First-principles data

CaNiMoO(PO<sub>4</sub>)<sub>2</sub> in Pnma / r²SCAN+U / elastic constant C<sub>44</sub>: 22.5 GPa / elastic constant C<sub>55</sub>: 36.5 GPa / elastic constant C<sub>66</sub>: 52.0 GPa